DFT results

With r2SCAN meta-GGA, we obtain for A-site-ordered quadruple perovskite PbHg$_3$Ti$_4$O$_{12}$ (Im-3) an electronic part of the relative permittivity at the r²SCAN level of 7.77.